First-principles data

We ran r2SCAN on orthorhombic B4 C1 N2 (Imma, no. 74) and found that its bulk modulus is 328 GPa. We ran r²SCAN+rVV10 on hexagonal Ga4 Ni1 Si27 Sr16 (P-6m2, no. 187) (wavelength: 633, thickness: 10) and found that its yellowness b* is 6, its chroma C* is 6, its share of sunlight that a flat surface absorbs is 47 %, its transmittance of daylight through a film 10 nm thick is 44 %, its width of the hyperbolic range of photon energy is 0.00 eV and its contrast of the reflectance between polarisations at 633 nm is 10 points. We ran r2SCAN on cubic Cr1 V1 (Fd-3m, no. 227) and found that its formation energy is 0.1 eV/atom. When rhombohedral Rh1 Ru3 (R-3m, no. 166) is calculated with r2SCAN, the volume is 14 Å³/atom. When rhombohedral sodium bismuth sulfide (R-3m, no. 166) is calculated with r2SCAN (remark: without LO-TO splitting), the highest zone-center phonon frequency is 257 cm-1. We ran r²SCAN+rVV10, Reuss's bound at 300 K on monoclinic H1 N1 O1 Sn1 (C2/m, no. 12) and found that its Reuss bulk modulus at 300 K by r2SCAN is 69.2 GPa. We ran r²SCAN+rVV10 on a (0001)-oriented rhombohedral As2 Hf1 Se2 surface (R-3m, no. 166) and found that its surface energy is 0.1 J/m2. Experiment gives As4O6 (Fd-3m) a band gap of 4.0 eV (senarmontite type). When cubic arsenic trioxide is calculated with HSE06+D3, the calculated band gap is 5.4 eV. We ran HSE06 on BiNb3O9 (Pc) and found that its static dielectric constant is 41. When the (0001) surface of YInTe2 (R-3m) is calculated with r2SCAN, the surface energy is 0.1 J/m2. When tetragonal Ca1 Ni2 Si2 (I4/mmm, no. 139) (spin-orbit: if heavy) is calculated with r2SCAN, the resistivity at 300 K of a square wire 8 nm wide in r2SCAN, with any correction for spin-orbit coupling is 22.0 μΩ cm. We ran r²SCANh on tetragonal K2 La1 Na1 O10 Tc2 (P-4m2, no. 115) and found that its calculated band gap is 2.5 eV. We ran r2SCAN on orthorhombic Cd1 Ga2 In7 N9 O1 (Pmc2_1, no. 26) and found that its shear modulus is 59 GPa and its Young's modulus is 156 GPa. We ran r²SCAN+rVV10 on Sr5CaAs4 (Fdd2) and found that its volume is 31 Å³/atom. In experiments on SiO2 (amorphous), the electron mass is 0.5 m_e (film, tunnelling effective mass, thermally grown thin oxide, Fowler-Nordheim tunnelling). We ran r²SCAN, without spin-orbit coupling, over all directions on orthorhombic silica (P2_12_12_1, no. 19) and found that its mean electron effective mass is 0.55 m_e. When Pb2Sb2Si2O9 (P21/c) is calculated with r2SCAN, the volume is 18 Å³/atom. We ran r²SCAN+rVV10 on monoclinic Cd1 Cs2 Ge1 Te4 (C2/c, no. 15) and found that its shear modulus is 5 GPa and its Young's modulus is 14 GPa. When ZrCuSiAs (P4/nmm) (spin-orbit: if heavy) is calculated with r2SCAN, the resistivity at 300 K of a square wire 8 nm wide in r2SCAN, with any correction for spin-orbit coupling is 47.6 μΩ cm. We ran r2SCAN on a (10-11)-oriented hexagonal B2 Re1 Ru1 surface (P-6m2, no. 187) and found that its surface energy is 3.2 J/m2. We ran r2SCAN on orthorhombic platinum digermanide (Pnnm, no. 58) and found that its shear modulus is 59 GPa and its Young's modulus is 154 GPa. We ran r2SCAN on a (110)-oriented half-Heusler TiFeSb surface and found that its surface energy is 1.5 J/m2. When a (0001)-oriented rhombohedral Al6 O12 W1 surface (R-3, no. 148) is calculated with r2SCAN, the ionization energy is 7.5 eV. We ran r²SCANh on tetragonal strontium cyanamide (I4/mcm, no. 140) (remark: without LO-TO splitting) and found that its highest zone-center phonon frequency is 2043 cm-1. We ran r²SCAN+DMFT at 600 K with no U on the anions, paramagnetic, at long wavelengths on monoclinic Nb3 O8 V3 (P2_1, no. 4) and found that its long-wave refractive index by DMFT is 3.30.